GGA-PBE predicts that TaOsSi (Pnma) has a bulk elastic modulus of 262 GPa.